Computed values

crystal, symmetry, system, method, result, measured
BeAg₂GeS₄, I4̄, "substitutional Se impurity at the S site (SeS), 5% Se", HSE, a-axis length 5.688 Å; unit-cell parameter c 9.906 Å; average of the 4 shortest interatomic distances from the doping site 2.474 Å; per-atom volume change ΔV/V_0 0.762 %, -
La₂Zn₄SnGe₃, C222, "substitutional Al impurity at the Ge site (AlGe) (4-fold site), 1 in 9", GGA-PBEsol, a-axis length 6.228 Å; b 6.195 Å; unit-cell parameter c 10.39 Å; average of the 4 shortest interatomic distances from the doping site 2.599 Å; per-atom volume change ΔV/V_0 -0.577 %, -
CrNi7, P-6m2, "Au substituting for Ni (site 3 of 3), 1 in 21", GGA-PBEsol, a-axis length 4.956 Å; unit-cell parameter c 4.048 Å; average of the 12 shortest interatomic distances from the doping site 2.546 Å; per-atom volume change ΔV/V_0 3.060 %, -
Zr₃Al₂, P4₂/mnm, -, r²SCAN, a-axis length 7.659 Å; unit-cell parameter c 6.981 Å, "a = 7.63, c = 6.998 Å (Zr3Al2 type)"